DFT results

Formula, Symmetry, Theory, Energy of formation [eV per atom]
TiSi2O6, "C222, orthorhombic", DFT (LDA), -3.17